Compound & System & Method & Remark & Distance from O to its nearest bonded Zr neighbour [Å] & Maximum O–Zr bond length [Å] \\
\hline
clean monoclinic ZrO2(001) surface & surface O atom (bonded to 4 Zr; 2.0 Å below the surface's top heavy atom; one of 4 alike) & r2SCAN+rVV10 & the surface is metastable, as it has a lower form & 2.07 & 2.47 \\